Calculated properties

According to r2SCAN+rVV10, NH2 on am-HfO2 with a surface OH concentration of 6.7×10¹⁴ cm⁻² (molecular adsorption, coverage 0.84 nm⁻²) (remark: one small patch, and a learned potential made the glass; at best metastable, as a reacted form is lower in r2SCAN+rVV10) has a shortest bond from adsorbate N to surface Hf of 2.35 Å and a largest change in N-H bond length on adsorption of -0.006 Å.